Computed values

Crystal, Space group, Theory, Result
ordered Ta0.25Nb0.75NiSi, "Pm, #6", r2SCAN, density 8.360 g/cm³; mean distance to the nearest neighbour 2.398 Å; lattice constant a 6.205 Å; lattice constant b 3.670 Å; lattice constant c 7.037 Å; β of the conventional cell 90.06 °
Mn3Fe3PtNi, "P4mm, #99", r2SCAN, volume 13.4 Å³ per atom